crystal & method & remark & result \\
\hline
a single Cu adatom at an A step (with a square microfacet), with Sb in every second site of its edge, of Cu(111) & transition-state theory on r²SCAN+rVV10 & this method missed its lab check on barriers; the adatom is metastable, as it's lower once it enters or rearranges the surface; the added element's arrangement is assumed; only a scale, as the barrier is under 3 kT & on-terrace surface-diffusion hopping rate per path at 250 °C 2.2e+11 s⁻¹; on-terrace surface-diffusion hopping rate per path at 400 °C 3.5e+11 s⁻¹ \\
single copper adatom at an A-type step, with its square microfacet, on Rh(111) & transition-state theory on PBEsol & the same calculation in r2SCAN+rVV10 missed its lab check on barriers & on-terrace surface-diffusion hopping rate per path at 25 °C 2e+10 s⁻¹; on-terrace surface-diffusion hopping rate per path at 100 °C 5e+10 s⁻¹ \\
lone Cu adatom on stepped Ir(111) at the B step (triangular microfacet) & transition-state theory on RPBE with r²SCAN+rVV10's prefactor & the same calculation in r2SCAN+rVV10 missed its lab check on barriers; only a scale, as the barrier is under 3 kT & on-terrace surface-diffusion hopping rate per path at 400 °C 2e+11 s⁻¹ \\
stepped Mo(110) with a close-packed step and a single Mo adatom & transition-state theory on PBEsol with r²SCAN+rVV10's prefactor & the same calculation in r2SCAN+rVV10 missed its lab check on barriers & on-terrace surface-diffusion hopping rate per path at 25 °C 26 s⁻¹; on-terrace surface-diffusion hopping rate per path at 100 °C 4000 s⁻¹; on-terrace surface-diffusion hopping rate per path at 250 °C 1.2e+06 s⁻¹; on-terrace surface-diffusion hopping rate per path at 400 °C 3e+07 s⁻¹ \\
single nickel adatom at an A-type step, with its square microfacet, on Ru(0001) & transition-state theory on RPBE with PBEsol's prefactor & the same calculation in r2SCAN+rVV10 missed its lab check on barriers & on-terrace surface-diffusion hopping rate per path at 25 °C 9.3e+07 s⁻¹; on-terrace surface-diffusion hopping rate per path at 100 °C 7.7e+08 s⁻¹; on-terrace surface-diffusion hopping rate per path at 250 °C 8.6e+09 s⁻¹; on-terrace surface-diffusion hopping rate per path at 400 °C 3.3e+10 s⁻¹ \\
lone Ru adatom on stepped Pt(111) at the B step (triangular microfacet) & transition-state theory on PBEsol & the same calculation in r2SCAN+rVV10 missed its lab check on barriers & on-terrace surface-diffusion hopping rate per path at 25 °C 5.8e+08 s⁻¹; on-terrace surface-diffusion hopping rate per path at 100 °C 3.2e+09 s⁻¹; on-terrace surface-diffusion hopping rate per path at 250 °C 2.3e+10 s⁻¹; on-terrace surface-diffusion hopping rate per path at 400 °C 6.7e+10 s⁻¹ \\
lone Al adatom at a B-type step edge on the Al(111) surface & transition-state theory on r²SCAN+rVV10 & this method missed its lab check on barriers & on-terrace surface-diffusion hopping rate per path at 25 °C 7.6e+10 s⁻¹; on-terrace surface-diffusion hopping rate per path at 100 °C 1.7e+11 s⁻¹ \\